Computed values

MgMnNi4Al2 (I4/mmm)
functional: r²SCAN
ρ_calc: 6.23 g/cc
cohesive energy Ec: 4.26 eV per atom
electronic density of states at the Fermi level N(EF): 0.604 per eV per atom

TiVO4(NO3) (Pbca)
functional: r2SCAN+rVV10
ρ_calc: 2.84 g/cc
energy relative to competing phases: 3 meV per atom
cohesive energy Ec: 5.44 eV per atom

GeV3OS4 (P-1)
functional: r2SCAN+rVV10
ρ_calc: 4.10 g/cc
energy relative to competing phases: 122 meV per atom
cohesive energy Ec: 5.02 eV per atom
electronic density of states at the Fermi level N(EF): 0.16 per eV per atom

Na4MgWO6 (sodium magnesium tungsten oxide) (C2/m)
functional: r2SCAN+rVV10
ρ_calc: 4.97 g/cc
energy relative to competing phases: 62 meV per atom
cohesive energy Ec: 4.94 eV per atom

Ba2HfReN5 (P4/nmm)
functional: r²SCAN
ρ_calc: 7.41 g/cc
energy relative to competing phases: 113 meV per atom
cohesive energy Ec: 5.66 eV per atom

β-CrPO4
functional: r2SCAN+U
ρ_calc: 3.93 g/cc
energy relative to competing phases: -36 meV per atom

CoTiW2S6 (cobalt titanium tungsten sulfide) (P3m1)
functional: r2SCAN+rVV10
ρ_calc: 6.70 g/cc
energy relative to competing phases: 65 meV per atom
cohesive energy Ec: 5.48 eV per atom
electronic density of states at the Fermi level N(EF): 0.18 per eV per atom

NaCaSb (Pnma)
functional: r²SCAN
ρ_calc: 3.24 g/cc
energy relative to competing phases: 35 meV per atom
cohesive energy Ec: 2.83 eV per atom

CaRu2Se5 (calcium ruthenium selenide) (P21/m)
functional: r²SCAN
ρ_calc: 6.14 g/cc
energy relative to competing phases: 310 meV per atom
cohesive energy Ec: 4.08 eV per atom
electronic density of states at the Fermi level N(EF): 0.47 per eV per atom

MgGa2 (Immm), no spin
functional: r²SCAN
ρ_calc: 4.93 g/cc
cohesive energy Ec: 2.51 eV per atom
electronic density of states at the Fermi level N(EF): 0.346 per eV per atom

YGa3O6 (yttrium gallium oxide) (P21/c)
functional: r²SCAN
ρ_calc: 6.18 g/cc
energy relative to competing phases: 47 meV per atom
cohesive energy Ec: 5.50 eV per atom

N2S3Cl (C2/m)
functional: r2SCAN+rVV10
ρ_calc: 2.36 g/cc
energy relative to competing phases: 361 meV per atom
cohesive energy Ec: 3.08 eV per atom

HfTaN3 (hafnium tantalum nitride) (Pnma)
functional: r²SCAN
ρ_calc: 12.74 g/cc
energy relative to competing phases: 87 meV per atom
cohesive energy Ec: 7.20 eV per atom
electronic density of states at the Fermi level N(EF): 0.07 per eV per atom

Ca3ZrO5 (calcium zirconium oxide) (C2/m)
functional: r²SCAN
ρ_calc: 3.60 g/cc
energy relative to competing phases: 55 meV per atom
cohesive energy Ec: 6.28 eV per atom

AgAsSe3 (P-1)
functional: r2SCAN+rVV10
ρ_calc: 5.24 g/cc
energy relative to competing phases: 48 meV per atom
cohesive energy Ec: 2.94 eV per atom

LuRhO3 (lutetium rhodium oxide) (C2/c), spin-restricted
functional: r²SCAN
ρ_calc: 8.88 g/cc
cohesive energy Ec: 6.02 eV per atom

Nb2Fe3Sn intermetallic (P63/mmc)
functional: r²SCAN
ρ_calc: 8.59 g/cc
energy relative to competing phases: 58 meV per atom
cohesive energy Ec: 5.07 eV per atom
electronic density of states at the Fermi level N(EF): 0.65 per eV per atom

SrCrTiO6 (strontium chromium titanium oxide) (P-1)
functional: r²SCAN
ρ_calc: 3.99 g/cc
energy relative to competing phases: 48 meV per atom
cohesive energy Ec: 5.76 eV per atom

Ni2Au2Se5 (P21/m)
functional: r2SCAN+rVV10
ρ_calc: 8.05 g/cc
energy relative to competing phases: 45 meV per atom
cohesive energy Ec: 3.65 eV per atom
electronic density of states at the Fermi level N(EF): 0.25 per eV per atom

Ba3RhSe5 (barium rhodium selenide) (P21)
functional: r²SCAN
ρ_calc: 5.41 g/cc
energy relative to competing phases: 83 meV per atom
cohesive energy Ec: 4.37 eV per atom
electronic density of states at the Fermi level N(EF): 0.21 per eV per atom

MnFe3Al8 intermetallic (C222)
functional: r²SCAN
ρ_calc: 4.54 g/cc
energy relative to competing phases: 56 meV per atom
cohesive energy Ec: 4.03 eV per atom
electronic density of states at the Fermi level N(EF): 0.20 per eV per atom

In2S3 (indium sulfide) (Cc)
functional: r2SCAN+rVV10
ρ_calc: 4.18 g/cc
cohesive energy Ec: 3.61 eV per atom
lab value: In2S3 (I41/amd): cohesive energy = 3.45 eV per atom (heats of formation); In2S3 (β, I41/amd): density = 4.613 g/cm³ (single crystal)

LaCoN (lanthanum cobalt nitride) (P42/mmc)
functional: r²SCAN
ρ_calc: 7.05 g/cc
energy relative to competing phases: 172 meV per atom
cohesive energy Ec: 5.33 eV per atom
electronic density of states at the Fermi level N(EF): 0.26 per eV per atom

BaAlSn3 intermetallic (Pnma)
functional: r²SCAN
ρ_calc: 5.67 g/cc
energy relative to competing phases: 74 meV per atom
cohesive energy Ec: 3.43 eV per atom
electronic density of states at the Fermi level N(EF): 0.37 per eV per atom